Computed values

r²SCAN predicts that ZnGaAlS4 (space group I-4) (+1.2% biaxial strain in the (001) plane) has an average volume per atom of 21.1 Å3/atom. MS-B86bl predicts that Ru2Te3 (space group R-3) (remark: doubtful: it includes the strain energy of another functional's geometry) has a ΔEf of -0.17 eV atom⁻¹. PBEsol gives PdCo2PtGe2 (space group Amm2) (at 3 GPa) an average volume per atom of 13.2 Å3/atom. PBEsol gives SrV10O15 (space group Cmce) (+2% [010] uniaxial strain) a net magnetization of 0.23 μB per atom.